Calculated properties

| Formula | Case | Method | Remark | Number of s electrons gained within the atom's sphere on introducing the defect |
|---|---|---|---|---|
| indium gallium oxide (amorphous, 1 In per 2 Ga) | Ga atom (with a share of the trapped electrons; neighbours O at 1.92, 1.94, 2.04 and 2.21 Å; nearest metal Ga at 2.64 Å; 1.66 Å from the defect) at an O vacancy (charge 0; the missing O was bonded to 1 In and 3 Ga; nearest metals Ga at 1.6 Å, Ga at 1.7 Å, Ga at 2.3 Å, In at 2.7 Å and Ga at 3.2 Å) | r²SCAN | a learned potential made the glass | 0.07 |